r2SCAN+rVV10 run on RuO4 on amorphous SiO2 (4.1 F per nm²), molecular adsorption, coverage 0.69 nm⁻² (remark: one small patch, and a learned potential made the glass; the surface is metastable, as it has a lower form) finished: min. nonbonded d(Ru···O), Ru in adsorbate, O in surface = 3.29 Å, largest Δd(Ru-O) on adsorption = 0.004 Å
LAK on r2SCAN geometries run on amorphous InGaZnO4 (cooled at 270 K/ps), Ga atom (bonded to 4 O at 1.77 to 1.92 Å), defect-free, quenched sample 5 (remark: such values missed their lab check; a learned potential made the glass) finished: ⁷¹Ga quadrupole coupling C_Q (eQV_zz/h) = 28.2 MHz
r2SCAN+rVV10 run on adsorbate-free Mo (110) facet, surface Mo atom (bonded to 10 Mo, and to Si of the adsorbate; level with the adsorbate-free surface's top heavy atom) beside reacted SiF4 (split into F3Si (on Mo) and F (on Mo)), at a coverage of 0.89/nm² (remark: other products may be lower) finished: shortest Mo–Mo bond length = 2.68 Å, maximum Mo–Mo bond length = 3.13 Å, bond length between surface Mo and adsorbate Si = 2.48 Å
optB88-vdW on rev-vdW-DF2 geometries run on Ru(0001) (clean surface), ordered monolayer of the amine C6H7N (R-NH2 → RNH2*, R = phenyl), molecules packed at 3.17 per nm², 1 to a cell (remark: not checked against measurements) finished: average reaction energy per adsorbate (uncoated surface and gas as reference, negative = favourable) = -1.45 eV
HSE06 run on monoclinic HfO2 (space group P21/c), interstitial Ta, charge -2, spin 1/2, about C1 symmetry, nucleus: Hf with 7 O at 2.04 to 2.28 Å, 3.5 Å from the atom with the most spin (remark: this charge is never the stable one) finished: Voronoi spin population of the atom = 0.021 electrons, d-orbital spin population in the atom's PAW sphere = 0.018 electrons
HISS run on Ga DB (As_2O back-bonded) near Al2O3/GaAs(001) with Ga termination, 0.8 Å into the GaAs from interface 1, the upper cation-terminated (001) face of GaAs against Al2O3, total charge +1, reaction: Ga-H → bare Ga + H in a nearby bond (remark: one path at one site in one model; the bonds that change differ from those named; not checked against measurements) finished: energy of the transition state relative to the neutral passivated site alone and a hole at the valence edge of GaAs = 1.25 eV